We ran mBEEF on the Pt3Co2(110) surface (#139) (7.6 Å thick film) (remark: doubtful: it includes the strain energy of another functional's geometry) and found that its surface energy per unit area is 1.98 J m⁻². When the ZnRh3Cr2(101) surface (#123) (8.5 Å thick film) is calculated with HSE06 (remark: doubtful: it includes the strain energy of another functional's geometry), the surface energy per unit area is 1.98 J m⁻². When the (110) surface of Ru4RhPt3 (P4mm) (9.5 Å film) is calculated with LDA (remark: doubtful: it includes the strain energy of another functional's geometry), the surface energy per unit area is 3.29 J m⁻². We ran PBEsol on the (010) surface of Zr3C2O (C2/m) (14.7 Å film) and found that its surface energy per unit area is 2.42 J m⁻².